Simulation summary

Mg2Si (magnesium silicide) (Cmc2_1, no. 36); PBE; magnetic moment: 0.00 μB/atom
Fe1 H1 O5 Sc2 (P3m1, no. 156); r2SCAN+rVV10; magnetic moment: 0.00 μB/atom